Computed values

| Crystal | Space group | Case | Theory | Remark | Result |
|---|---|---|---|---|---|
| K$_{2}$AuBr$_{4}$ | P4/mmm, no. 123 | neutral potassium vacancy, calculated in a cell of 28 atoms | r2SCAN | - | average displacement of first-nearest-neighbor atoms away from the defect site 0.065 Å; greatest distance moved by any host atom 0.159 Å |
| Tl$_{3}$SCl | C2/m, no. 12 | neutral chlorine vacancy, calculated in a cell of 30 atoms | r²SCAN+rVV10 | - | average displacement of first-nearest-neighbor atoms away from the defect site 0.002 Å; greatest distance moved by any host atom 0.398 Å |
| Y$_{5}$Bi$_{4}$Se | I4/m, no. 87 | neutral yttrium vacancy (next to 4 Bi and 2 Se), calculated in a cell of 30 atoms | r2SCAN | - | average displacement of first-nearest-neighbor atoms away from the defect site 0.011 Å; greatest distance moved by any host atom 0.236 Å |
| Hf$_{3}$VC$_{4}$ | Pm$\bar{3}$m, no. 221 | neutral vanadium vacancy, calculated in a cell of 32 atoms | r2SCAN | - | average displacement of first-nearest-neighbor atoms away from the defect site 0.207 Å; greatest distance moved by any host atom 0.207 Å |
| Ba$_{2}$AuO$_{2}$I | R$\bar{3}$m, no. 166 | neutral iodine antisite on the gold site, calculated in a cell of 24 atoms | r2SCAN | - | average displacement of first-nearest-neighbor atoms away from the defect site 0.166 Å; greatest distance moved by any host atom 0.166 Å |
| HfZrAsP | P$\bar{3}$m1, no. 164 | neutral zirconium vacancy, calculated in a cell of 32 atoms | r2SCAN | - | average displacement of first-nearest-neighbor atoms away from the defect site -0.046 Å; greatest distance moved by any host atom 0.077 Å |
| Y2Sc3InN6 | C2 | neutral Sc vacancy (site 3 of 3), 36-atom cell | r2SCAN | - | average displacement of first-nearest-neighbor atoms away from the defect site 0.193 Å; greatest distance moved by any host atom 0.235 Å |
| InScN2 | Pmc21 | neutral Sc vacancy, 32-atom cell | r2SCAN | - | average displacement of first-nearest-neighbor atoms away from the defect site 0.350 Å; greatest distance moved by any host atom 0.632 Å |
| VPd$_{5}$As | P4/mmm, no. 123 | neutral arsenic vacancy, calculated in a cell of 28 atoms | r2SCAN | - | average displacement of first-nearest-neighbor atoms away from the defect site -0.024 Å; greatest distance moved by any host atom 0.029 Å |
| Ta$_{4}$Ga$_{2}$N | Pbam, no. 55 | neutral gallium vacancy, calculated in a cell of 28 atoms | r2SCAN | - | average displacement of first-nearest-neighbor atoms away from the defect site -0.021 Å; greatest distance moved by any host atom 0.088 Å |
| Li$_{4}$Sr$_{3}$Ge$_{2}$N$_{6}$ | C2/m, no. 12 | neutral nitrogen vacancy (4-fold site), calculated in a cell of 45 atoms | r2SCAN | - | average displacement of first-nearest-neighbor atoms away from the defect site 0.100 Å; greatest distance moved by any host atom 0.274 Å |
| Sc5BiSe4 | Immm | neutral Se vacancy (site 2 of 2), 30-atom cell | r2SCAN | - | average displacement of first-nearest-neighbor atoms away from the defect site 0.091 Å; greatest distance moved by any host atom 0.137 Å |
| La6Sn2Te3S | P-1 | neutral Sn-on-Te antisite (site 1 of 2), 36-atom cell | r2SCAN | - | average displacement of first-nearest-neighbor atoms away from the defect site -0.084 Å; greatest distance moved by any host atom 0.112 Å |
| ordered GaAs$_{0.5}$Sb$_{0.5}$ | P1, no. 1 | neutral antimony antisite on the gallium site (site 4 of 4), calculated in a cell of 32 atoms | r2SCAN | - | average displacement of first-nearest-neighbor atoms away from the defect site 0.259 Å; greatest distance moved by any host atom 0.492 Å |
| Ta$_{2}$RuNiSi$_{2}$ | R3m, no. 160 | neutral tantalum vacancy (next to 1 Ni and 3 Ru), calculated in a cell of 24 atoms | r2SCAN | - | average displacement of first-nearest-neighbor atoms away from the defect site -0.054 Å; greatest distance moved by any host atom 0.097 Å |
| BaLa$_{4}$ | I4/mmm, no. 139 | neutral barium antisite on the lanthanum site (next to 12 La), calculated in a cell of 25 atoms | r2SCAN | - | average displacement of first-nearest-neighbor atoms away from the defect site 0.122 Å; greatest distance moved by any host atom 0.167 Å |
| Ba$_{2}$Ag$_{4}$Sn$_{3}$Ge | P$\bar{4}$m2, no. 115 | neutral silver antisite on the tin site (4-fold site), calculated in a cell of 30 atoms | PBEsol | - | average displacement of first-nearest-neighbor atoms away from the defect site -0.009 Å; greatest distance moved by any host atom 0.113 Å |
| Sr$_{2}$AgGa | P4/mmm, no. 123 | neutral gallium vacancy, calculated in a cell of 32 atoms | r2SCAN | - | average displacement of first-nearest-neighbor atoms away from the defect site 0.029 Å; greatest distance moved by any host atom 0.037 Å |
| Fe$_{3}$PtNi$_{8}$ | P2/m, no. 10 | neutral iron antisite on the nickel site (site 5 of 5), calculated in a cell of 24 atoms | PBEsol | - | average displacement of first-nearest-neighbor atoms away from the defect site 0.003 Å; greatest distance moved by any host atom 0.009 Å |
| ordered Sr$_{0.25}$Ca$_{0.75}$Zn$_{2}$ | Cm, no. 8 | neutral zinc vacancy (site 2 of 4), calculated in a cell of 36 atoms | r2SCAN | - | average displacement of first-nearest-neighbor atoms away from the defect site 0.041 Å; greatest distance moved by any host atom 0.074 Å |
| Ta$_{2}$WGe$_{3}$Si$_{3}$ | C2, no. 5 | neutral tantalum vacancy, calculated in a cell of 27 atoms | r2SCAN | - | average displacement of first-nearest-neighbor atoms away from the defect site -0.069 Å; greatest distance moved by any host atom 0.170 Å |
| TiCrAlC | P$\bar{6}$m2, no. 187 | neutral carbon vacancy, calculated in a cell of 32 atoms | r2SCAN | - | average displacement of first-nearest-neighbor atoms away from the defect site 0.030 Å; greatest distance moved by any host atom 0.068 Å |
| hexagonal Laves phase Be$_{2}$W | - | neutral tungsten antisite on the beryllium site (site 2 of 2), calculated in a cell of 36 atoms | r2SCAN | - | average displacement of first-nearest-neighbor atoms away from the defect site 0.124 Å; greatest distance moved by any host atom 0.140 Å |
| Si$_{3}$C | R3, no. 146 | neutral silicon vacancy (site 1 of 5), calculated in a cell of 48 atoms | r2SCAN | doubtful: the result may have an error that comes from the set-up or the analysis | average displacement of first-nearest-neighbor atoms away from the defect site 0.005 Å |